Computed values

* CoRu₇ (Fm3̄m, no. 225): HISS K_0 365 GPa